Computed values

At the transition-state theory on r2SCAN+rVV10 level, the reaction C5H7O2* + H2 → Hacac + H* at a full inhibitor layer of acetylacetone (enol) (bound by Hacac + OH* → C5H7O2* + H2O; 3.3 per nm²) on OH-terminated amorphous HfO2 (6.7 OH nm⁻²) (1.19 nm² slab cell, gas phase at 10 Pa) (remark: this method missed its lab check on layers' densities and losses; a lower path may exist; no saddle was found; one patch of a glass that a learned potential made; the loss may only thin the layer) shows a base-10 logarithm of the per-site net rate in s⁻¹ at 150 °C, assuming no competing reactions of -21.6, a base-10 logarithm of the per-site net rate in s⁻¹ at 250 °C, assuming no competing reactions of -15.7, a base-10 logarithm of the per-site net rate in s⁻¹ at 350 °C, assuming no competing reactions of -11.8 and a base-10 logarithm of the per-site net rate in s⁻¹ at 450 °C, assuming no competing reactions of -9.0.